{"formula": "triclinic C24H12Br2O6", "sg": "P-1", "xc": "r²SCAN+rVV10", "conduction-band effective mass at 26° from [1−11] [m₀]": 3.7, "conduction-band effective mass at 19° from [011] [m₀]": 4.0, "conduction-band effective mass at 14° from [11−1] [m₀]": 5.1}
{"formula": "monoclinic BaSeTe", "sg": "Cc", "xc": "r²SCAN+rVV10", "electron effective mass along [010] [m₀]": 0.093, "electron effective mass in a direction tilted 3 degrees from the a axis [m₀]": 0.33, "electron m* at 3° relative to the a–b plane normal [m₀]": 3.9}
{"formula": "orthorhombic TlBa2Cu2CmO7", "sg": "Pmm2", "xc": "r²SCAN", "electron effective mass me* along the a direction [m₀]": 0.66, "electron effective mass along c [m₀]": 0.71}
{"formula": "monoclinic scandium orthovanadate", "sg": "C2/m", "xc": "r²SCAN", "electron effective mass along [010] [m₀]": 0.93, "conduction-band effective mass at 10° from [101] [m₀]": 2.9, "conduction-band effective mass at 23° from [10−1] [m₀]": 8.1}
{"formula": "triclinic actinium iron neptunium oxide Ac2FeNpO8", "sg": "P-1", "xc": "r²SCAN+U", "electron effective mass me* along the a direction [m₀]": 9.7}
{"formula": "hexagonal rubidium zinc phosphide RbZnP", "sg": "P-6m2", "xc": "r²SCAN+rVV10", "effective mass of electrons in the (001) plane [m₀]": 0.20, "electron effective mass along c [m₀]": 0.26}
{"formula": "monoclinic GeO8RuY2", "sg": "C2", "xc": "r²SCAN", "electron effective mass me* along the a direction [m₀]": 1.4, "electron effective mass along [010] [m₀]": 14, "electron effective mass perpendicular to the ab plane [m₀]": 47}
{"formula": "rhombohedral zinc iron chromium selenide Zn3FeCr8Se16", "sg": "R3m", "xc": "r²SCAN", "effective mass of electrons in the (001) plane [m₀]": 1.0, "electron effective mass along c [m₀]": 1.4}
{"formula": "trigonal AgF6KTe", "sg": "P3", "xc": "r²SCAN", "effective mass of electrons in the (001) plane [m₀]": 3.0, "electron effective mass along c [m₀]": 1.2}
{"formula": "Tl2PuTa3O12", "sg": "R-3m", "xc": "r²SCAN", "effective mass of electrons in the (001) plane [m₀]": 2.4, "electron effective mass along c [m₀]": 1.2}
{"formula": "rhombohedral barium titanium ruthenium oxide Ba4TiRu3O12", "sg": "R-3m", "xc": "r²SCAN", "effective mass of electrons in the (001) plane [m₀]": 5.9, "electron effective mass along c [m₀]": 8.8}
{"formula": "triclinic LiMo3O16P3", "sg": "P-1", "xc": "r²SCAN+U", "electron effective mass in a direction tilted 5 degrees from the a axis [m₀]": 3.2, "electron effective mass m* along a direction tilted 7° from the reciprocal axis b* [m₀]": 21}
{"formula": "monoclinic cesium lanthanum neodymium selenide Cs2LaNdSe4", "sg": "P2/m", "xc": "r²SCAN+rVV10", "electron effective mass along [010] [m₀]": 0.52, "electron effective mass in a direction tilted 9 degrees from the a axis [m₀]": 0.53, "electron m* at 9° relative to the a–b plane normal [m₀]": 0.64}
{"formula": "monoclinic rubidium uranium tin telluride Rb2U2SnTe6", "sg": "C2/m", "xc": "r²SCAN+rVV10", "electron effective mass me* along the a direction [m₀]": 1.1}
{"formula": "monoclinic ordered Sr1.5Ca0.5UN3", "sg": "C2/m", "xc": "r²SCAN", "electron effective mass along c [m₀]": 0.53, "electron effective mass along [010] [m₀]": 0.63, "electron effective mass perpendicular to the bc plane [m₀]": 1.2}
{"formula": "triclinic zirconium(II) iodide", "sg": "P-1", "xc": "r²SCAN+rVV10", "conduction-band effective mass at 5° from [111] [m₀]": 2.0, "conduction-band effective mass at 12° from [10−1] [m₀]": 8.1, "conduction-band effective mass at 19° from [01−1] [m₀]": 9.8}